When an In atom (bonded to 5 O; to 6 O without the defect; 3.93 Å from the defect) at an O vacancy holding two H (charge 0; as two H on metals; the missing O was bonded to 1 In, 1 Ga and 1 Zn; nearest metals Zn at 2.1 Å, In at 2.1 Å, Zn at 2.7 Å, Ga at 3.0 Å and Ga at 3.1 Å) in a-InGaZnO<sub>4</sub> model prepared by cooling at 3 K/ps is calculated with HSE06 on r²SCAN geometries (remark: such values missed their lab check, which had only other elements; a learned potential made the glass; the sign means little, as η is near 1), the C_Q (e²qQ/h) of ¹¹⁵In is -314 MHz.